Calculations on a neutral Y-on-Ga antisite in Y2Ga3Al3 (R-3m) (32-atom cell, from the pure elements) with DFT (r2SCAN) yield an energy of formation of 0.0 eV.